Computed values

compound; space group; case; functional; remark; hole eff. mass (directional harmonic avg.) [m_0]
RbCdF3; Pm-3m; ε_biax = -1.5% in the (110) plane; RPBE; doubtful; 1.043